Calculated properties

HISS predicts that chlorine substituting for oxygen in amorphous indium gallium zinc oxide (In:Ga:Zn = 1:1:2) (at an O site originally bonded to Ga at 1.90 Å, Zn at 2.08 Å, In at 2.09 Å, Zn at 2.25 Å) (remark: a learned potential made the glass; not checked against measurements; one site in one model; includes a lasting rearrangement of the glass) has a (+/-) level's depth below the conduction band minimum of -0.33 eV.